First-principles data

r2SCAN gives an interstitial H atom (Hᵢ) in tungstenite (WS₂) in P6₃/mmc (2H polytype, at the measured lattice, charge +1, D3h symmetry, local vibrational mode: the highest of 3, 2-fold degenerate) a wave number within the harmonic approximation of 1584 cm^-1, a harmonic vibrational wavenumber (fewer displacements, as in the comparison of functionals) of 1590 cm^-1 and a wavenumber ν̃ in the harmonic approximation for ²H on the defect's H site of 1123 cm^-1.
RPBE//rev-vdW-DF2 gives the reaction CH3NCH2CHN(CH2)CH3* → CH3NCH2CH* + CH3NCH2* on Ni/Si-terminated NiSi(111) (remark: not checked against measurements) a reaction energy for separately adsorbed reactants and products of -1.52 eV.
PBE0-D3(BJ)//ωB97X-D3(BJ) gives the unimolecular decomposition of S₂F₂ to 2 SF in the gas phase (parent molecule: disulfur difluoride) (remark: not checked against measurements) a BDE(0 K) of 3.41 eV.
HISS gives nitrogen vacancy near the Al₂O₃/GaN(0001) interface (0.9 Å into the GaN from interface 2, the N face, (000-1), of GaN against Al2O3, at a site bonded to 1 Al + 3 Ga) (remark: one site in one model; a metastable level in HSE06; the same calculation in HSE06 missed its lab check) a +2/+1 trap level above the GaN valence band edge of 1.14 eV.
r2SCAN-D4//ωB97X-D3(BJ) predicts that the gas-phase dissociative electron attachment e⁻ + Nb(NtBu)Cl2 → Nb(NtBu)Cl + Cl⁻ (remark: not checked against measurements) has a thermochemical threshold Eth(0 K) of 1.41 eV.
HISS gives a Si dangling bond (backed by three Si, a centre of the Pb family) with added H near the interface of SiO₂ layer on Si₀.₇₅Ge₀.₂₅(110) strained to match silicon in-plane (0.8 Å into the Si0.75Ge0.25 from interface 2) (remark: one site in one model; a lower structure may be missing; the same calculation in HSE06 missed its lab check) a binding energy of H relative to a free H atom (positive if bound), charge state 0 before and after binding of 3.42 eV, an Eb vs. free H atom (EF = EV of Si₀.₇₅Ge₀.₂₅, positive when bound) of 3.40 eV, a BE w.r.t. free H atom (positive = bound, midgap EF in Si₀.₇₅Ge₀.₂₅) of 3.42 eV and a binding energy with respect to free atomic hydrogen for a Fermi level at the Si₀.₇₅Ge₀.₂₅ conduction-band edge (positive means favourable) of 3.42 eV.
r2SCAN gives W at the (11-23)[1-100] symmetric tilt grain boundary in hcp Ru (substituting for Ru 2.6 Å from the boundary plane, one solute atom per 0.83 nm²) (remark: this method missed its lab check) a ΔE_seg (bulk Ru substitutional reference, negative = exothermic segregation) of -0.05 eV.
ωB97M-V//r2SCAN+rVV10 predicts that butanethiol adsorbed on 2×1 reconstruction of Si(100) with one NH₂ and one H coadsorbed on each dimer and NH₂ at the same end of every dimer in a row (1.18 nm² cell) (remark: not checked against measurements) has an energy change on adsorption of the intact molecule (negative if bound) of -0.58 eV.
r2SCAN + T-matrix and Boltzmann transport gives Al at a substitutional site (Al_Ge) in diamond-cubic Ge (charge -1, no free-carrier scattering) (remark: this method missed its lab check on dopants that give free carriers) a 300 K lattice thermal conductivity at a defect density of 1E17 cm-3 of 60.4 W m-1 K-1, a lattice thermal conductivity κL (300 K, 1e18 defects/cm³) of 60.3 W m-1 K-1, a lattice thermal conductivity κl (300 K, 1e19 defects/cm³) of 59.2 W m-1 K-1, a lattice thermal conductivity at 300 K for a defect concentration of 1 × 10²⁰ cm⁻³ of 51.1 W m-1 K-1 and a phononic thermal conductivity at 300 K with 1 × 10²¹ defects per cubic centimetre of 29.1 W m-1 K-1.
r2SCAN+rVV10 predicts that Re at the Ge position (Re_Ge) in alpha-GeTe (remark: the spin is unsure) has an unpaired electron count at charge +2 of 3, an unpaired electron count at charge +1 of 2, an unpaired electron count at charge 0 of 1, an unpaired electron count at charge -1 of 0.0, a Re local moment for q = +2 (PAW sphere) of 2.04 Bohr magnetons and a Re local moment for q = +1 (PAW sphere) of 1.49 Bohr magnetons.
r2SCAN+rVV10 predicts that the reaction Ru(dmbd)(CO)3 → Ru(dmbd)(CO)2* + CO (Ru(dmbd)(CO)3 = tricarbonyl(2,3-dimethylbutadiene)ruthenium) on AlN(0001), with NH2 on three in four of the top Al atoms and NH3 on the rest (1.00 nm² cell) (remark: the polar slab has an unscreened field) has a d(Ru–N) of the new bond in the product of 2.46 Å.
RPBE//PBE0-D3(BJ) predicts that the gas-phase reaction SiF3CH3 → SiF2CH2 + HF (remark: not checked against measurements) has a ΔHr(T = 298 K) of 390.4 kJ mol⁻¹.
r2SCAN gives an O atom (bonded to 1 In and 2 Zn; 3.64 Å from the defect) at an O vacancy (charge +2; the missing O was bonded to 2 In and 2 Zn; nearest metals In at 2.2 Å, Zn at 2.5 Å, Zn at 2.5 Å, In at 2.7 Å and In at 3.2 Å) in In-Zn-O in the amorphous phase (In:Zn at. ratio 1:3) (remark: not checked against measurements; a learned potential made the glass; without the cell's charged background, about 0.2 eV higher per unit of positive charge; with the core hole its sign may differ) an initial-state oxygen 1s core-electron binding energy minus its mean value in the film without defects of 0.00 eV and an O 1s binding energy shift without final-state effects, relative to the same atom in the absence of the defect of 0.14 eV.
transition-state theory with Eckart tunneling on ωB97M-V//ωB97X-D3(BJ) gives the gas-phase oxidative addition of Si₂H₆ to RuCl₂(CO)₂ to form Ru(SiH₃)₂Cl₂(CO)₂ (remark: this method missed its lab check on rates; needs a change of spin, so may be far slower; may be far slower at low pressure; a path in another spin may be far faster) a log_10 P_rxn per collision (triplet PES, T = 100 °C, high-pressure limit) of -11.8, a log_10 P_rxn per collision (triplet PES, T = 200 °C, high-pressure limit) of -10.3, a log_10 P_rxn per collision (triplet PES, T = 300 °C, high-pressure limit) of -9.3 and a log_10 P_rxn per collision (triplet PES, T = 400 °C, high-pressure limit) of -8.6.
LAK gives a vacancy on an O site in a stack of m-ZrO₂(010) with TiN(001) electrodes on both sides (7.2 Å from the electrode's outer plane at interface 1, in the monoclinic ZrO2, at a site bonded to 3 Zr, 9.2×10¹³ per cm²) (remark: one site in one model) a defect charge q for the Fermi level at that of the electrode of 0.00 e and an electrons donated by the defect to the electrode (Bader) of 0.07.
r2SCAN with half a core hole gives an O atom (of a hydroxyl; neighbours In at 2.13 Å (which has 5 O), In at 2.16 Å (6 O); H at 0.973 Å; 0.97 Å from the defect) at interstitial H (charge +1; as a hydroxyl; nearest metals In at 2.6 Å, In at 2.7 Å, Ga at 2.9 Å, In at 3.0 Å and Ga at 3.1 Å) in amorphous In-Ga-Zn-O (In:Ga:Zn = 3:1:2) (remark: such values missed their lab check; a learned potential made the glass) a ΔE_onset (O K-edge XAS, relative to the same atom without the defect) of 2.29 eV and an O K-edge absorption centroid shift relative to the same atom without the defect of 1.24 eV.
HISS gives an undercoordinated C atom with three Si neighbours near the interface of 4H-SiC/SiO₂ on the polar faces of the 4H-SiC (0.8 Å into the 4H-SiC from interface 2, the C face, (000-1), of 4H-SiC against SiO2, total charge 0, reaction: C-H + HF → C-F + H2) (remark: one path at one site in one model; more than one step, with one saddle converged; not checked against measurements) an activation barrier in the forward direction of 5.69 eV and a backward barrier of 3.43 eV.
PBEsol gives the polar Pca2₁ phase of Hf₀.₅Zr₀.₅O₂ with 6.25 cat.% Sr and compensating vacancies on 3.12% of O sites ((111) film at +2% biaxial strain, one quasi-random Hf15Zr15Sr2O62 cell) (remark: not checked against measurements; the polar phase is strongly distorted; the atoms moved further after the cell was relaxed, which leaves some stress) an orientationally averaged ε∞ of 5.16.
DD-PBE0 on HSE06 geometries predicts that C on O's site next to Sn on Si's site in alpha-quartz SiO2 in P3221 (charge -1, spin 1/2, about C1 symmetry, nucleus: Sn with 3 O at 1.96 Å and 1 C at 2.02 Å, part of the defect, 2.02 Å from the atom with the most spin) has a site spin magnetisation (Voronoi-cell integration) of 0.024 electrons.
r2SCAN gives Ir at the C position (Ir_C) in 4H-SiC (on the 2a site with 4 Si neighbours at a mean 1.89 Å) (remark: this charge state isn't settled) a Bader charge of the Ir atom in charge state +1 of -2.29 e and a Bader charge of the Ir atom in charge state -1 of -2.26 e.
r2SCAN predicts that an O atom (bonded to 1 Ga and 3 Zn; 3.56 Å from the defect) at an O vacancy (charge +2; the missing O was bonded to 1 In, 1 Ga and 1 Zn; nearest metals In at 2.2 Å, Ga at 2.4 Å, Zn at 2.7 Å, Zn at 2.8 Å and In at 3.2 Å) in InGaZnO₄ in the amorphous state (remark: not checked against measurements; a learned potential made the glass; without the cell's charged background, about 0.2 eV higher per unit of positive charge; with the core hole its sign may differ) has an initial-state oxygen 1s core-electron binding energy minus its mean value in the film without defects of 0.96 eV and an O 1s binding energy shift without final-state effects, relative to the same atom in the absence of the defect of 0.71 eV.
DD-PBE0 on HSE06 geometries gives a native O interstitial (Oᵢ) in cubic Y₂O₃ (charge +1, spin 1/2, about C1 symmetry, nucleus: Y with 7 O at 2.18 to 2.33 Å, 2.31 Å from the atom with the most spin) (remark: the isotropic part lacks core polarization) an A_iso(⁸⁹Y) of 2.31 MHz and an anisotropic ⁸⁹Y hyperfine parameter b (A∥ = a + 2b) of 0.10 MHz.
harmonic transition-state theory on r2SCAN+rVV10//rev-vdW-DF2 gives the reaction Rh(acac)* → Rh* + acac* on Rh(111) (acac: acetylacetonate) (remark: the same calculation in rev-vdW-DF2 missed its lab check on barriers; the saddle has no imaginary mode on a rigid slab; the slab's lower magnetic state isn't used) a log10 k_fwd (s⁻¹) at 200 °C of 7.6, a log10 k_fwd (s⁻¹) at 300 °C of 8.4, a log10 k_fwd (s⁻¹) at 400 °C of 8.9 and a log10 of the reverse reaction rate per site in s⁻¹ at unit coverages and 300 °C of 10.1.
PBE0-D3(BJ)//ωB97X-D3(BJ) gives the gas-phase dissociative electron attachment e⁻ + MoH2Cl2 → MoH2Cl + Cl⁻ (remark: not checked against measurements) a thermochemical threshold Eth(0 K) of 0.44 eV.